Compound	System	Theory	Remark	Result
isolated slab with 8 metal-atom layers built from bulk P21/c ZrO<sub>2</sub> in the (-101) orientation	35 Å² surface cell, 5 H<sub>2</sub>O added to each of the top and bottom faces	r2SCAN+rVV10	not checked against measurements	energy above the monoclinic bulk (space group P21/c), with H<sub>2</sub>O referenced to the free molecule at 0 K -249.9 meV per cation
isolated slab with 8 metal-atom layers built from bulk P21/c HfO<sub>2</sub> in the (-111) orientation	44 Å² surface cell, 4 H<sub>2</sub>O added to each of the top and bottom faces	r2SCAN+rVV10	not checked against measurements	energy above the monoclinic bulk (space group P21/c), with H<sub>2</sub>O referenced to the free molecule at 0 K -67.6 meV per cation
antipolar Pbca Hf<sub>0.5</sub>Zr<sub>0.5</sub>O<sub>2</sub> (100) slab in vacuum (6 cation layers)	orientation given in the axes of a 10.0 × 5.2 × 5.1 Å cell, Hf planes alternating with Zr planes, 3 H<sub>2</sub>O per surface, in-plane cell area 27 Å²	r2SCAN on r2SCAN+rVV10 geometries	not checked against measurements	energy above the monoclinic bulk (space group P21/c), with H<sub>2</sub>O referenced to the free molecule at 0 K -91.5 meV per cation; parent bulk phase energy with the monoclinic (P21/c) bulk set to zero 40.9 meV per cation